Simulation summary

Al1 C1 Hf2 (space group Cmcm) was studied in r2SCAN, where its E_hull (compound itself excluded from the hull) equals 37 meV/atom and its N(EF) equals 0.28 per eV per atom.
MgMn2Rh4Hg2H (space group I4/mmm) was studied in r2SCAN, where its E_hull (compound itself excluded from the hull) equals 55 meV/atom and its N(EF) equals 0.56 per eV per atom.
Au3 N4 Ti6 (space group P-31m) was studied in r2SCAN (remark: with spin-orbit coupling), where its E_hull (compound itself excluded from the hull) equals 45 meV/atom.
Within r2SCAN, Ni6 Si6 Y1 (space group P-4b2) is found to have an E_hull (compound itself excluded from the hull) of -33 meV/atom and a N(EF) of 0.27 per eV per atom.
Within r²SCAN0, Br32 Ca16 Cr1 Cs15 I16 (space group Cm) is found to have an E_hull (compound itself excluded from the hull) of 21 meV/atom.
Within r2SCAN, Ga3 Ge2 Ni3 (space group R3m) is found to have an E_hull (compound itself excluded from the hull) of 28 meV/atom, a crystal binding energy relative to isolated atoms of 4.08 eV atom⁻¹ and a N(EF) of 0.28 per eV per atom.
Within r2SCAN, As1 Br2 La8 Lu1 S8 Sb1 Sc7 Se12 (space group P1) is found to have an E_hull (compound itself excluded from the hull) of 46 meV/atom.
Within r2SCAN, K1 O24 Si8 V6 (space group C2/m) is found to have an E_hull (compound itself excluded from the hull) of 13 meV/atom and a N(EF) of 0.27 per eV per atom.
TiMoGa2Ge2 (space group P1) was studied in r2SCAN, where its E_hull (compound itself excluded from the hull) equals 48 meV/atom and its N(EF) equals 0.36 per eV per atom.
Within r²SCAN+rVV10, KCuSe (space group Pnma) is found to have an E_hull (compound itself excluded from the hull) of 36 meV/atom.
Ag3 Hg1 O12 Ru4 (space group C2/m) was studied in r2SCAN, where its E_hull (compound itself excluded from the hull) equals 29 meV/atom and its N(EF) equals 0.42 per eV per atom.
Cs2 Ni1 Pd29 S4 (space group P1) was studied in r2SCAN, where its E_hull (compound itself excluded from the hull) equals 69 meV/atom and its N(EF) equals 1.01 per eV per atom.
KNa3Mg4H12 (space group Im-3) was studied in r2SCAN, where its E_hull (compound itself excluded from the hull) equals 6 meV/atom.
Within r²SCAN+rVV10, Se3 Si2 Te4 Zr2 (space group P-1) is found to have an E_hull (compound itself excluded from the hull) of 37 meV/atom.
Mo1 S8 Ta3 (space group Cm) was studied in r²SCAN+rVV10, where its E_hull (compound itself excluded from the hull) equals -1 meV/atom and its N(EF) equals 0.20 per eV per atom.
LiPbCu15Zn7Sn8S32 (space group P1) was studied in r²SCANh, where its E_hull (compound itself excluded from the hull) equals 24 meV/atom.
As31 Gd1 Se32 Te16 (space group Cm) was studied in r²SCAN+rVV10, where its E_hull (compound itself excluded from the hull) equals 9 meV/atom.
ordered Cs5.5Na0.5MgGe8 (space group P2_1) was studied in r2SCAN, where its E_hull (compound itself excluded from the hull) equals 29 meV/atom.
Within r²SCAN+U+rVV10, PbFe7(SO4)8(OH)7·H2O (space group P1) is found to have an E_hull (compound itself excluded from the hull) of 22 meV/atom.
LaTmO2Te (space group I4mm) was studied in r2SCAN, where its E_hull (compound itself excluded from the hull) equals 39 meV/atom.
KTl3UO5 (space group Cm) was studied in r2SCAN, where its E_hull (compound itself excluded from the hull) equals 30 meV/atom.
Al25 Ti3 (space group R-3m) was studied in r2SCAN, where its E_hull (compound itself excluded from the hull) equals 26 meV/atom and its N(EF) equals 0.39 per eV per atom.
Mn1 O6 Ta3 (space group Immm) was studied in r2SCAN, where its E_hull (compound itself excluded from the hull) equals 34 meV/atom and its N(EF) equals 0.20 per eV per atom.
Within r2SCAN, MoPoO5 (space group P21/c) is found to have an E_hull (compound itself excluded from the hull) of 6 meV/atom.
Within r²SCAN+rVV10, Bi1 O5 Re1 (space group P-1) is found to have an E_hull (compound itself excluded from the hull) of 9 meV/atom.
B8 Cd1 Hg1 Nb1 Tl1 Zr4 (space group P3m1) was studied in r2SCAN, where its E_hull (compound itself excluded from the hull) equals 64 meV/atom and its N(EF) equals 0.25 per eV per atom.
CsRb3InHf2ZrSbO12 (space group P3m1) was studied in r2SCAN, where its E_hull (compound itself excluded from the hull) equals 47 meV/atom.
Mg1 O5 Si2 (space group Pbcn) was studied in r2SCAN, where its E_hull (compound itself excluded from the hull) equals 119 meV/atom.
Within r²SCAN+rVV10, Sc2 W7 (space group I4/mmm) (remark: with spin-orbit coupling) is found to have an E_hull (compound itself excluded from the hull) of 84 meV/atom.
Co1 La2 Li1 O6 (space group R-3) was studied in r2SCAN, where its E_hull (compound itself excluded from the hull) equals -9 meV/atom.
O5 Tl4 W1 (space group I4) was studied in r2SCAN, where its E_hull (compound itself excluded from the hull) equals 4 meV/atom.
Within r²SCAN+rVV10, Be4 S1 Se4 Zn1 (space group P2_1) is found to have an E_hull (compound itself excluded from the hull) of 26 meV/atom.